First-principles data

C16H16 in P21/c by r2SCAN => r²SCAN bandgap excluding SOC 2.65 eV
C8H5CrNO3 in P21/c by r2SCAN => r²SCAN bandgap excluding SOC 3.02 eV
ordered LiI0.25Br0.5Cl0.25 in Pmn21 by r2SCAN => r²SCAN bandgap excluding SOC 5.48 eV
CaBiO3 in R3 by r2SCAN => r²SCAN bandgap excluding SOC 2.02 eV
TlSO2Br in Pmmn by r2SCAN => r²SCAN bandgap excluding SOC 1.94 eV
Cs2PoOF4 in Cmcm by r2SCAN => r²SCAN bandgap excluding SOC 5.28 eV
PbAc2I2 in R-3m by r2SCAN => r²SCAN bandgap excluding SOC 0.62 eV
Cs2TlI5 in I4mm by r2SCAN => r²SCAN bandgap excluding SOC 0.74 eV
SrSAt in C2/m by r2SCAN => r²SCAN bandgap excluding SOC 2.76 eV
Cs3Na2CeBr9 in P-3m1 by r2SCAN => r²SCAN bandgap excluding SOC 0.32 eV
Rb2CuAlP2 in Ibam by r2SCAN => r²SCAN bandgap excluding SOC 1.00 eV
RbScCr2O8 in Pnma by r2SCAN => r²SCAN bandgap excluding SOC 2.87 eV